Ge2 Nb1 Sb2 Ta1 in P4mm by HSE06 => mean density of states in a window of roughly ±0.4 eV centred on EF 0.192 states/eV per atom
As1 In4 N3 in Cm, point defect Al_In (next to 4 N), site fraction 1/16 by SG4 => mean density of states in a window of roughly ±0.4 eV centred on EF 0.096 states/eV per atom